Calculated properties

| Compound | Theory | O* coverage [ML] |
|---|---|---|
| atomic oxygen on the Pt(111) surface following a 1 L O2 exposure at 450 K | kinetic Monte Carlo on BEEF-vdW (VASP) | 0.00 |
| oxygen on the Ir(111)-supported Rh monolayer following 100 L O2 exposure at 300 K | kinetic Monte Carlo on r2SCAN (VASP) | 0.49 |
| oxygen on the Ru(0001)-supported Rh monolayer following 100 L O2 exposure at 300 K | kinetic Monte Carlo on the mean of r2SCAN and BEEF-vdW | 0.34 |
| oxygen on the W(110)-supported Mo monolayer following 56 L O2 exposure at 300 K | kinetic Monte Carlo on r2SCAN (VASP, runs: 64) | 0.65 |
| atomic oxygen on the Ti(0001) surface following a 3 L O2 exposure at 350 K | kinetic Monte Carlo on the mean of r2SCAN and BEEF-vdW | 0.30 |
| atomic oxygen on the Nb(110) surface following a 1.3 L O2 exposure at 350 K | kinetic Monte Carlo on BEEF-vdW (VASP) | 0.31 |
| oxygen on the Ru(0001)-supported Pt monolayer following 3 L O2 exposure at 250 K | kinetic Monte Carlo on the mean of r2SCAN and BEEF-vdW | 0.00 |
| oxygen adsorbed on +2%-strained Ru(0001) after dosing 300 L O2 at 600 K | kinetic Monte Carlo on r2SCAN (VASP) | 0.76 |